Computed values

| Crystal | Symmetry | Case | Functional | Remark | Result |
|---|---|---|---|---|---|
| NbTi2SiC4 | P3m1, no. 156 | - | GGA-PBEsol | - | bulk modulus 187 GPa |
| TiTa5C3 | R3 | - | SevenNet-0 (machine-learned potential) | - | bulk modulus 232 GPa |
| MgNb2Ru3 | P4/mmm, no. 123 | - | PET-OMat-S (machine-learned potential) | - | lowest optical phonon at the zone centre (negative if imaginary) 89.50 cm⁻¹ |
| Nb2Ru3In | P4/mmm, no. 123 | - | HISS+SOC | - | volume 16 Å³ per atom |
| TiNbGaAl | Pmmm, no. 47 | under biaxial strain of +2% in the (100) plane | PET-OMat-S (machine-learned potential) | - | lowest optical phonon at the zone centre (negative if imaginary) 152.1 cm⁻¹ |
| lithium hydroselenide | Cc, no. 9 | +0.8% [001] uniaxial strain | HSE06 | - | calculated smallest direct gap 3.856 eV; energy relative to the unstrained cell 0.097 meV/atom; uniaxial stress, positive in tension 0.208 GPa |
| Sc3InN4 | P4/mmm, no. 123 | - | MACE-MPA-0 (machine-learned potential) | - | volume 12 Å³ per atom |
| MgCd2STe2 | I-4m2 | - | rSCAN | - | energy of formation -0.8 eV per atom |
| BeCu2SnTe4 | I-4, no. 82 | - | PET-OMat-S (machine-learned potential) | without LO-TO splitting | top optical phonon 418 cm⁻¹ |
| NbNi2Cu | P4/mmm, no. 123 | - | HISS | - | density of states within about 0.2 eV of the Fermi level 0.574 states/eV per atom; mean Fermi velocity 4.400 10⁵ m/s; shear modulus (Hill average) 52.47 GPa; Young's modulus (Hill average) 144.3 GPa; elastic constant C11 309.6 GPa; elastic constant C12 89.51 GPa |
| InGa5N6 | P3m1, no. 156 | - | r²SCAN | - | lowest optical phonon at the zone centre (negative if imaginary) 62.93 cm⁻¹ |
| Mg2HgZnTe3S | Cm, no. 8 | - | LDA | doubtful: it includes the strain energy of another functional's geometry | energy of mixing from Mg2HgZnS4 and Mg2HgZnTe4 in the I-42m structure 20.38 meV/atom |